Computed values

Compound & Symmetry & Functional & Result \\
\hline
SiSn & R$\bar{3}$m, No. 166 & DFT-PBE & Θ$_{D}$ (elastic) 314.1 K \\
CZGSe & I$\bar{4}$, No. 82 & DFT-PBEsol & formation energy from the elements -0.34 eV per atom \\